First-principles data

r2SCAN+rVV10 run on TaCuS3(001) surface [Pnma] finished: ionization potential = 5.73 eV
DFT-r2SCAN run on In2CuAsTe2(001) surface [I-4m2] finished: ionization potential = 4.88 eV
r2SCAN+rVV10 run on SnTi2O6(110) surface [P4_2/mnm] finished: ionization potential = 7.88 eV
r2SCAN+U+rVV10 run on Sr2CuTeO6 [I4/m], (112) surface finished: ionization potential = 6.56 eV
DFT-r2SCAN run on Sr3CaMg8P8O32(02-21) surface [P-3] finished: ionization potential = 6.60 eV
DFT-r2SCAN run on Dy2Ba3O6(001) surface [I4/mmm] (remark: 4f levels left out) finished: ionization potential = 4.08 eV
DFT-r2SCAN run on Ba3Y(BO3)3 [R-3], (3-2-12) surface finished: ionization potential = 5.03 eV
DFT-r2SCAN run on TlScTe2 [R-3m], (0001) surface finished: ionization potential = 3.58 eV
DFT-r2SCAN run on ZnCdSe2(110) surface [I-42d] finished: ionization potential = 5.97 eV
r2SCAN+rVV10 run on SnCa3Te4(201) surface [Cmmm] finished: ionization potential = 4.76 eV
r2SCAN+U+rVV10 run on NiV2O6 [C2/c], (110) surface finished: ionization potential = 8.60 eV
DFT-r2SCAN run on InZn3CuS5(011) surface [C222_1] finished: ionization potential = 5.36 eV